PBE0-D3(BJ) gives the gas-phase reaction NbBr5 → NbBr4 + Br (remark: not checked against measurements) a bond dissociation enthalpy (BDE) at 298 K of 210.6 kJ mol⁻¹ and an entropy of reaction at 298 K and 1 bar of 145 J/(mol K).